Calculated properties

bare Cu(111), B atom (in BCl2; bonded to 2 Cl, and to 3 Cu of the surface) of the adsorbed product of the step BCl3 → BCl2* + Cl*, coverage 1.14 per nm² / r²SCAN ΔSCF on r²SCAN+rVV10 geometries (remark: its lab check passed, but had no case like this; the product may have lower forms) / binding energy of the B 1s photoemission line (zero at the Fermi level, calibrated using one measured line) 190.24 eV
hydroxylated wz-ZnO(0001) (5.6 μ-OH nm⁻²), B atom (in B2H6; bonded to 3 H, and to O of the surface) of reacted B2H6 (rearranged), coverage 0.92 per nm² / r²SCAN ΔSCF on r²SCAN+rVV10 geometries (remark: its lab check passed, but had no case like this; the slab has an unscreened polarization field; the slab's own field lowers the top's lines by roughly 0.2 eV against the substrate's; other products may be lower) / binding energy E_b of the boron 1s level with respect to the vacuum level of the surface without adsorbates (calibrated to one measured line) 193.60 eV
adsorbate-free Co(0001), B atom (in B2H5; bonded to 3 H and B, and to 3 Co of the surface) of the adsorbed product of the step B2H6 → H* + B2H5* (B2H6 dissociates at its B-H bond), coverage 1.19 per nm² / PBEsol ΔSCF on r²SCAN+rVV10 geometries (remark: its lab check passed, but had no case like this; the product may have lower forms) / binding energy of the B 1s photoemission line (zero at the Fermi level, calibrated using one measured line) 189.79 eV
amorphous Si₃N₄ surface bearing 4.3 F nm⁻² and 4.3 NH nm⁻², B atom (bonded to 3 Cl, and to N of the surface) of intact adsorbed BCl3, coverage 0.86 per nm² / PBEsol ΔSCF on r²SCAN+rVV10 geometries (remark: its lab check passed, but had no case like this; one small patch, and a learned potential made the glass; the surface is metastable, as it has a lower form) / binding energy E_b of the boron 1s level with respect to the vacuum level of the surface without adsorbates (calibrated to one measured line) 197.21 eV